First-principles data

ωB97X-D3(BJ) run on gas-phase oxidative insertion of Rh(cod)(acac) into H2 to form RhH2(cod)(acac), acac: acetylacetonate, cod: 1,5-cyclooctadiene (remark: a species has a lower, rearranged form) finished: r(H···H) in the product, broken bond = 1.96 Å, product Mayer bond order (MBO) for the broken H–H bond = 0.03, Rh-H distance in the product (new bond) = 1.53 Å, Hirshfeld charge at the Rh center of the product = 0.36 e
ωB97X-D3(BJ) run on gas-phase addition MoO2(acac)2 + H2 → MoH(O)(acac)2(OH), acac: acetylacetonate finished: r(H···H) in the product, broken bond = 3.93 Å, product Mayer bond order (MBO) for the broken H–H bond = 0.00, Mo-H distance in the product (new bond) = 1.64 Å, Mo–H Mayer bond order in the product (new bond) = 0.95, H-O distance in the product (new bond) = 0.97 Å, H–O Mayer bond order in the product (new bond) = 0.94
ωB97X-D3(BJ) run on gas-phase H2 activation by IrCl3 through oxidative addition to yield IrH2Cl3 (remark: a species has a lower, rearranged form) finished: r(H···H) in the product, broken bond = 1.73 Å, product Mayer bond order (MBO) for the broken H–H bond = 0.06, Ir-H distance in the product (new bond) = 1.53 Å, Ir–H Mayer bond order in the product (new bond) = 0.88, Hirshfeld charge at the Ir center of the product = 0.30 e
ωB97X-D3(BJ) run on saddle point for the gas-phase SiH3N(CH3)2 + HI → SiH2IN(CH3)2 + H2 protonolysis reaction, singlet path finished: interatomic distance of the nascent H-H bond = 0.86 Å, Mayer bond order of the forming H-H bond = 0.54
PBE0-D3(BJ) run on gaseous H2 finished: H-H distance = 0.74 Å
ωB97X-D3(BJ) run on vapor-phase H2 addition to MoO2F2 producing MoH(O)(OH)F2 finished: r(H···H) in the product, broken bond = 2.49 Å, product Mayer bond order (MBO) for the broken H–H bond = 0.00, Mo-H distance in the product (new bond) = 1.68 Å, Mo–H Mayer bond order in the product (new bond) = 0.93, H-O distance in the product (new bond) = 0.96 Å, H–O Mayer bond order in the product (new bond) = 0.95
ωB97X-D3(BJ) run on reaction of IrH(CO)4 with N2H4 to form Ir(NH2NH)(CO)4 and H2 in the gas phase finished: H–H bond distance (new bond, second product) = 0.76 Å, Mayer bond order of the new H-H bond in the second product = 1.00
ωB97X-D3(BJ) run on the gas-phase reaction CH3C(O)OH + SiH(NH2)3 → H2 + Si(NH2)3(OC(O)(CH3)), second reactant: a molecular model of a hydride on nitride; surface modeled: silicon nitride finished: H-H distance (new bond in the first product) = 0.76 Å, H-H Mayer bond order (new bond in the first product) = 1.00, new Si–O bond length in the second product = 1.70 Å, BO_Mayer(Si–O) of the new bond in product 2 = 1.00, Si Hirshfeld charge (product 2) = 0.50 e
ωB97X-D3(BJ) run on transition state of the gas-phase oxidative addition Rh(Me-amd)(CO)2 + H2 → RhH2(Me-amd)(CO)2, singlet path; Me-amd: N,N'-dimethylacetamidinate finished: H–H distance of the bond being broken = 1.00 Å, breaking-bond H-H bond order (Mayer) = 0.47, Rh-H distance (shorter forming bond) = 1.64 Å, Rh-H Mayer bond order (shorter forming bond) = 0.53, Rh-H distance (longer forming bond) = 1.67 Å, Rh-H Mayer bond order (longer forming bond) = 0.51
ωB97X-D3(BJ) run on intermediate of the gas-phase oxidative addition Rh(MeCp) + H2 → RhH2(MeCp), triplet, with both the old and the new bonds finished: length of the hydrogen–hydrogen bond that breaks during the reaction = 0.87 Å, H–H Mayer bond order (breaking bond) = 0.63, Rh–H separation for the bond created by the reaction = 1.72 Å, Rh–H Mayer BO (bond made in the reaction) = 0.38
ωB97X-D3(BJ) run on transition state of the gas-phase addition MoO2(acac)2 + H2 → Mo(acac)2(OH)2, singlet path; acac: acetylacetonate finished: H–H distance of the bond being broken = 1.05 Å, breaking-bond H-H bond order (Mayer) = 0.46, incipient H–O bond distance = 1.30 Å, MBO of the forming H–O bond = 0.42
ωB97X-D3(BJ) run on gaseous H2⁺, doublet, cation of: hydrogen finished: H–H distance = 1.096 Å
ωB97X-D3(BJ) run on the gas-phase reaction HCl + SiH(OSiH3)3 → H2 + SiCl(OSiH3)3, second reactant: a molecular model of a hydride; surface modeled: silica finished: H-H distance (new bond in the first product) = 0.76 Å, H-H Mayer bond order (new bond in the first product) = 1.00, new Si–Cl bond length in the second product = 2.06 Å, BO_Mayer(Si–Cl) of the new bond in product 2 = 1.12, net charge on the second product's reaction-site silicon from Hirshfeld population analysis = 0.57 e
ωB97X-D3(BJ) run on reactant complex of the gas-phase protolysis MoH2Cp2 + HCOOH → MoH(HCOO)Cp2 + H2, singlet finished: interatomic distance for the H-H bond made in the reaction = 1.76 Å, bond order (Mayer) of the H-H bond created by the reaction = 0.03